Simulation summary

Within PBEsol ΔSCF on r²SCAN+rVV10 geometries, a surface Al atom (bonded to 5 O; 1.4 Å below the adsorbate-free surface's top heavy atom) beside the adsorbed product of the step O-H* + WF6 → O-WF5* + HF on hydroxylated α-Al2O3(0001) slab carrying 15.3 bridging OH groups per square nanometer of surface (θ = 0.73 nm⁻²) (remark: its lab check passed, but had no case like this; its calibration, in a metal, may not carry over; the product may have lower forms) is found to have a core-level Al 2p3/2 binding energy (from the vacuum level of the adsorbate-free surface, calibrated to one measured line) of 77.67 eV. Within r²SCAN+rVV10, Yb-doped Pbcn HfO2 (6.25 cat.% Yb) with compensating O vacancies on 1.56% of O sites (zero stress, one Hf30Yb2O63 special quasirandom structure (SQS)) (remark: not checked against measurements) is found to have an energy relative to the polar Pca21 phase of 87.9 meV per formula unit. Within r²SCAN, vacant O site near the boundary between non-crystalline HfO2 and non-crystalline InGa3Zn2O8 (at a depth of 5.0 Å in amorphous InGa3Zn2O8 from interface 2, with 2 Ga and 1 In nearest neighbors, EF = E_VBM of a-InGa3Zn2O8, relative to molecular O2) (remark: one site in one model; a nearby site is lower; a lower state of another sort isn't counted; includes a wider rearrangement of the stack; not converged with the cell's size; a lower structure may be missing; not checked against measurements) is found to have a formation energy (charge +2) of -0.14 eV. Within G₀W₀@r²SCAN + r²SCAN relaxation energies, Sn on Y's site in orthorhombic YF3 [Pnma] (remark: the host's gap may be too narrow; not converged with the cell's size; not checked against measurements) is found to have a transition level above valence band (+1/-1) of 5.77 eV.